Calculated properties

C10H16N8O3 (I41)
functional: r2SCAN+rVV10
mean Bader charge (C): 0.76 e
mean Bader charge (H): 0.30 e
mean Bader charge (O): -1.25 e
mean Bader charge (N): -1.07 e

Sc6MgNi5 (Cmmm)
functional: r2SCAN meta-GGA
resistivity times mean free path along worst axis: 12.0 ×10⁻¹⁶ Ω m²

RbPbSbO4 (P21/m)
functional: r2SCAN meta-GGA
nearest neighbours (Sb–O): 1.86 Å
nearest neighbours (Pb–O): 2.25 Å
nearest neighbours (Rb–O): 2.75 Å

K2ZnPt2O6 (C2/m)
functional: r2SCAN meta-GGA
nearest neighbours (Pt–O): 2.04 Å
nearest neighbours (Zn–O): 2.11 Å
nearest neighbours (K–O): 2.68 Å

CaAg10Zn2 (Fmmm)
functional: r2SCAN meta-GGA
interband ε2 (0.5 eV): 112
interband ε2 (0.75 eV): 62
interband ε2 (1 eV): 39
interband ε2 (1.25 eV): 24
interband ε2 (1.5 eV): 14
interband ε2 (2 eV): 6.3

C6H12O4S (P21)
functional: r2SCAN+rVV10
gap slope with pressure: 12.2 meV/GPa
computed gap slope with log volume: -0.25 eV
computed least direct gap slope with log volume: -0.57 eV
hydrostatic bulk modulus: 20.2 GPa

Sc3Ir2Pd (P4/mmm)
functional: r2SCAN meta-GGA
width of hyperbolic range: 0.00 eV
mean interband ε2 from 800 to 2500 nm: 42

Pd6BP (R-3)
functional: r2SCAN meta-GGA
unscreened plasma energy of free electrons: 3.36 eV
least unscreened plasma energy over polarisations: 3.29 eV
plasmonic quality −ε1/ε2 at 633 nm: 0.13
sunlight absorbed by an opaque piece: 44 %
daylight through a 10 nm film: 30 %
width of hyperbolic range: 0.00 eV